Calculated properties

* (101) surface of α-cristobalite SiO$_2$ with 4.9 Q³ silanols/nm², band of the skeletal bend at CH bonded to two C and Hf (mixed with the skeletal bend at Hf bonded to 11 C and O; the highest in wavenumber of 3 such; 2 modes per cell) at the reacting site after the step O-H* + Hf(MeCp)2Me(OMe) → O-Hf(MeCp)2Me* + MeOH, cell area 1.6 nm²: r2SCAN+rVV10 (remark: the product may have lower forms) relative contribution of the named vibration to the band 58 %